First-principles data

Within GGA-PBEsol, neutral Cd_Hg (next to 1 Se and 3 Te) in Cd4Hg2SeTe5 [P3m1] (36-atom simulation cell, with respect to the elemental phases) is found to have an energy of formation of -0.53 eV.
Within PET-OMAD-S (machine-learned potential), a neutral Cu interstitial in NaLa2TlTe4 [P2/m] (32-atom cell, from the pure elements) is found to have an energy of formation of 0.25 eV.
A neutral H interstitial in Ta6CoSn2 [P31m] (27-atom cell, from the pure elements) was studied in MACE-MPA-0 (machine-learned potential) (remark: doubtful), where its energy of formation equals -0.48 eV.
Neutral V_S in ordered AgTe0.5S0.5 [Pc] (32-atom simulation cell, with respect to the elemental phases) was studied in HSE06 (remark: doubtful: it includes the strain energy of another functional's geometry), where its energy of formation equals 0.43 eV.
Neutral Na_Tl in NaTlS3 [Cm] (30-atom simulation cell, with respect to the elemental phases) was studied in r²SCAN+SOC (remark: doubtful: it includes the strain energy of another functional's geometry), where its energy of formation equals -1.47 eV.
Within r²SCAN+SOC, neutral V_Mo (site 1 of 2) in ordered W0.2Mo0.8N [P-6m2] (40-atom simulation cell, with respect to the elemental phases) (remark: doubtful: the cells may differ in a second way, such as a distortion that only some of them made, so their differences needn't come from the stated change) is found to have an energy of formation of -0.60 eV.
Neutral Ag_Si in SrAgSi [P63/mmc] (24-atom simulation cell, with respect to the elemental phases) was studied in HSE06 (remark: doubtful: it includes the strain energy of another functional's geometry), where its energy of formation equals 0.10 eV.
Within PET-MAD-S 1.6 (machine-learned potential), neutral V_Pt in LaRhPtAl2 [P4/nmm] (30-atom simulation cell, with respect to the elemental phases) is found to have an energy of formation of 3.11 eV.
Within HSE06, neutral Co_Al (next to 6 Al and 4 Co) in ScCo4Al8 [I4/mmm] (26-atom simulation cell, with respect to the elemental phases) (remark: doubtful: it includes the strain energy of another functional's geometry) is found to have an energy of formation of 1.45 eV.
Within MACE-MPA-0 (machine-learned potential), neutral Te_i in SrPbTeO6 [P312] (27-atom simulation cell, with respect to the elemental phases) is found to have an energy of formation of 1.45 eV.
Within MACE-MPA-0 (machine-learned potential), neutral V_Cu in Li3CuCl4 [R3m] (32-atom simulation cell, with respect to the elemental phases) is found to have an energy of formation of -0.14 eV.
Within r²SCAN, neutral V_La (next to 2 S, 1 Sb and 3 Se) in La4SbSe2S [Imma] (32-atom simulation cell, with respect to the elemental phases) is found to have an energy of formation of 2.49 eV.
Within PET-OMat-S (machine-learned potential), neutral N_i in Nb2Ge [I4/mcm] (24-atom host supercell, Nb-rich regime) is found to have an energy of formation of -0.75 eV.
Within MACE-MPA-0 (machine-learned potential), neutral Se_Bi in beta-KP2BiSe6 (40-atom simulation cell, with respect to the elemental phases) is found to have an energy of formation of 1.69 eV.
Neutral Cu_S in Cs2Cu2SSe [Amm2] (36-atom simulation cell, with respect to the elemental phases) was studied in GGA-PBEsol, where its energy of formation equals 4.79 eV.
Neutral V_As in AsP3 [R3m] (64-atom host supercell, As-rich regime) was studied in SevenNet-0 (machine-learned potential) (remark: doubtful: it includes the strain energy of another functional's geometry), where its energy of formation equals 1.55 eV.
Within r²SCAN, neutral V_Ag in CsMgAgSe2 [C2/m] (30-atom simulation cell, with respect to the elemental phases) is found to have an energy of formation of 1.37 eV.
Within r²SCAN, neutral Sr_i in Sr4N2BrI [R-3m] (32-atom simulation cell, with respect to the elemental phases) is found to have an energy of formation of 5.12 eV.
Within HSE06, neutral Mg_Cu in MgCu2In [P63/mmc] (32-atom simulation cell, with respect to the elemental phases) (remark: doubtful: it includes the strain energy of another functional's geometry) is found to have an energy of formation of 0.58 eV.
Within PET-OMat-S (machine-learned potential), neutral V_Au in ScPtAu [I4mm] (27-atom simulation cell, with respect to the elemental phases) is found to have an energy of formation of 1.35 eV.
Neutral V_Pd in ScPdSi [P31m] (27-atom simulation cell, with respect to the elemental phases) was studied in PET-OMat-S (machine-learned potential), where its energy of formation equals 2.43 eV.
Neutral S_Mo in ordered W0.75Mo0.25S2 [P-6m2] (48-atom simulation cell, with respect to the elemental phases) was studied in SevenNet-l3i5+D3(BJ) (machine-learned potential), where its energy of formation equals 5.39 eV.
Within r²SCAN, a neutral Ti vacancy in Ba3Ti2MoO9 [P-3m1] (30-atom cell, from the pure elements) is found to have an energy of formation of 6.04 eV.
Within r²SCAN, neutral Au_La in La2Au3Zn4Ga [P-4m2] (30-atom simulation cell, with respect to the elemental phases) is found to have an energy of formation of 3.16 eV.
Neutral V_Ti (10-fold site) in Ti2PtNiSi2 [R3m] (24-atom simulation cell, with respect to the elemental phases) was studied in LAK (remark: doubtful: it includes the strain energy of another functional's geometry), where its energy of formation equals 4.27 eV.
Within vdW-DF-cx, neutral V_Cr in CrCo2Zn2 [I4/mmm] (25-atom simulation cell, with respect to the elemental phases) (remark: doubtful: it includes the strain energy of another functional's geometry) is found to have an energy of formation of 2.84 eV.
Within optB88-vdW, a neutral Y interstitial in Y2RuPt3Ga4 [P-4m2] (30-atom cell, from the pure elements) (remark: doubtful: it includes the strain energy of another functional's geometry) is found to have an energy of formation of 3.04 eV.
Neutral Li_i in Hg2TeBr3 [P21/c] (24-atom simulation cell, with respect to the elemental phases) was studied in r²SCAN+D3(BJ), where its energy of formation equals -1.70 eV.
A neutral Ru-on-P antisite (next to 8 Ru and 1 Ti) in TiRu3P2 [Pmc21] (24-atom cell, from the pure elements) was studied in PET-MAD-S 1.6 (machine-learned potential), where its energy of formation equals 3.53 eV.
Within r²SCAN, neutral V_Mg (next to 4 Ag and 4 Mg) in Mg2LaAg [F-43m] (64-atom simulation cell, with respect to the elemental phases) is found to have an energy of formation of 1.67 eV.
Within r²SCAN, neutral V_Ga (site 5 of 7) in Ga7NP2As4 [P1] (28-atom simulation cell, with respect to the elemental phases) is found to have an energy of formation of 4.30 eV.
Within r²SCAN, neutral V_Ta in Zr3Ta2Ge3 [P63/mcm] (32-atom simulation cell, with respect to the elemental phases) is found to have an energy of formation of 1.77 eV.